Calculated properties

When the first intermediate of Si-Si bond rupture in the silicon model cluster Si(SiH₃)(OH)₂-SiH₃ by HF₂⁻ in water (2 further explicit waters, etchant at 1 mol/L, associative path; at this point: adduct) is calculated with B3LYP-D4/C-PCM, the Si–Si distance to the leaving group is 2.357 Å, the new-bond length d(Si–F) is 1.813 Å and the ∠(new ligand–central atom–leaving group) is 86 °.
When the first transition state in the aqueous cleavage of the Si-Si bond of SiH-Si at a corner of a ten-atom cage cut from silicon and capped with H, as on a (111) face (a cluster model of silicon) by HF2⁻ with NH4⁺ (3 further explicit waters, etchant at 1 mol/L, its parts already together, associative path; at this point: Si-F forms and 2 H transfers) is calculated with B3LYP-D4/C-PCM, the Si–Si distance to the leaving group is 2.447 Å, the imaginary-mode frequency νi (magnitude) is 98 cm⁻¹, the forming Si–F bond distance is 2.057 Å and the angle θ between the incipient bond and the bond to the leaving group (LG) is 175 °.
We ran B3LYP-D4/C-PCM on the second transition state in the aqueous cleavage of the Si-Si bond of SiF2-Si on an edge of a ten-atom cage cut from silicon and capped with H, as on a (100) face (a cluster model of silicon) by OH⁻ with N(CH3)4⁺ (3 further explicit waters, etchant at 1 mol/L, its parts already together, associative path; at this point: Si-Si breaks) and found that its Si–Si distance to the leaving group is 3.485 Å and its imaginary-mode frequency νi (magnitude) is 39 cm⁻¹.
When the second intermediate in the aqueous cleavage of the Si-Si bond of SiH(OH)2-SiH3 (a cluster model of silicon) by NH2O⁻ (3 further explicit waters, etchant at 1 mol/L, associative path; at this point: with the bond broken and a new group on the center) is calculated with B3LYP-D4/C-PCM, the Si–Si distance to the leaving group is 5.255 Å.
When the first transition state in the aqueous oxidation of the Si-Si bond of Si(OH)-Si at a corner of a ten-atom cage cut from silicon and capped with H, as on a (111) face (a cluster model of silicon) by H2O2 with F⁻ (3 further explicit waters, etchant at 1 mol/L, its parts already together, multistep oxidation; at this point: Si-O forms and H transfer) is calculated with B3LYP-D4/C-PCM, the Si–Si distance to the leaving group is 2.353 Å, the imaginary-mode frequency νi (magnitude) is 140 cm⁻¹, the forming Si–O bond distance is 2.036 Å and the angle θ between the incipient bond and the bond to the leaving group (LG) is 88 °.
When the first intermediate in the aqueous cleavage of the Si-Si bond of SiHF-Si on an edge of a ten-atom cage cut from silicon and capped with H, as on a (100) face (a cluster model of silicon) by HF2⁻ with NH4⁺ (3 further explicit waters, etchant at 1 mol/L, its parts already together, associative path; at this point: adduct) is calculated with B3LYP-D4/C-PCM, the Si–Si distance to the leaving group is 2.358 Å.
We ran B3LYP-D4/C-PCM on TS-1 of Si-Si bond breaking by the OH⁻ anion in the silicon model cluster Si(OH)₃-Si(SiH₃)₃ in aqueous solution (3 further explicit waters, etchant at 1 mol/L, associative path; at this point: Si-O forms and H transfer) and found that its Si–Si distance to the leaving group is 2.342 Å, its imaginary-mode frequency νi (magnitude) is 190 cm⁻¹, its forming Si–O bond distance is 2.355 Å and its angle θ between the incipient bond and the bond to the leaving group (LG) is 82 °.
When the reactant complex of the gas-phase reaction Mo(MeCp)(CO)(NO) + Si(OH)3(Si(OH)3) → Mo(Si(OH)3)2(MeCp)(CO)(NO) (singlet; second reactant: a molecular model of an oxygen vacancy, which is an Si-Si bond; surface modeled: silica) is calculated with ωB97X-D3(BJ), the Si···Si separation for the bond broken by the reaction is 2.32 Å, the Mayer bond index of the scissile Si–Si bond is 0.88, the Mo–Si distance for the shorter bond formed in the reaction is 3.32 Å, the MBO of the shorter Mo–Si bond formed by the reaction is 0.02, the bond distance d_Mo–Si of the longer bond created by the reaction is 4.13 Å and the molybdenum–silicon Mayer bond order for the longer bond formed during the reaction is 0.00.